First-principles data

A15 Mo3Al (space group Pm-3n), +1.2% biaxial strain in the (001) plane
functional: EAM (force field)
cell volume per atom: 17 Å³ per atom